compound & space group & system & functional & remark & result & experiment \\
\hline
ordered HfPtS$_{1.5}$Se$_{2.5}$ & Cm & - & HSE06+D3 & - & computed smallest direct gap 1.264 eV & - \\
intermetallic HfRhNiZn & I$\bar{4}$m2 & $\mathrm{Zr_{Hf}}$ defect, site fraction 1/8 & BLYP & doubtful: it includes the strain energy of another functional's geometry & substitution energy 0.1 eV & - \\
γ-TeO$_2$ & P2$_1$2$_1$2$_1$ & $\mathrm{P_{O}}$ defect (next to 1 Te), 6.25% P substitution & MS0 & doubtful & computed widest gap near the Fermi level 1.165 eV & undoped TeO2 (amorphous): optical gap = 3.37 eV \\
rhombohedral Ge$_4$Sb$_2$Te$_7$ & - & neutral $\mathrm{V_{Te}}$ defect (site 2 of 4), 52-atom host supercell & r²SCAN+rVV10 & - & computed gap between filled and empty levels 0.000 eV & - \\
TiMo$_3$STe$_7$ & Pm & neutral $\mathrm{V_{Te}}$ defect (site 7 of 7), 24-atom host supercell & r²SCAN+rVV10 & - & density of states within about 0.4 eV of the Fermi level 0.492 states/eV per atom & - \\
AgGaSe2 & P-4m2 & Zn substituting for Ga, 1 in 8 & HSE & doubtful: it includes the strain energy of another functional's geometry & substitution energy 0.8 eV & - \\
intermetallic Ru$_3$RhAl$_4$ & I4/mmm & - & PET-OMAD-S (machine-learned potential) & - & formation energy -0.8 eV/atom & - \\
tantalum molybdenum nitride TaMoN & P4/nmm & $\mathrm{Hf_{Mo}}$ defect, site fraction 1/8 & r²SCAN & - & density of states within about 0.4 eV of the Fermi level 0.303 states/eV per atom & - \\
intermetallic MgTi$_3$Co$_4$ & R$\bar{3}$m & $\mathrm{Ni_{Co}}$ defect (next to 6 Co, 1 Mg and 7 Ti), site fraction 1/16 & GGA-PBEsol & - & substitution energy 0.1 eV & - \\
potassium sodium gold carbide KNa$_2$Au$_3$C$_6$ & C2/m & - & SOGGA & - & mean electron effective mass 0.31 m_e & - \\
Mg2SeS & P4/mmm & - & WC & doubtful: it includes the strain energy of another functional's geometry & energy of mixing from MgSe and MgS in the Fm-3m structure 21.54 meV/atom & - \\
sodium actinium telluride NaAcTe$_2$ & R$\bar{3}$m & neutral $\mathrm{Ac_{i}}$ defect, 28-atom host supercell & r²SCAN & doubtful & net spin moment of the cell 0.464 μB; largest spin moment on one atom 0.032 μB & - \\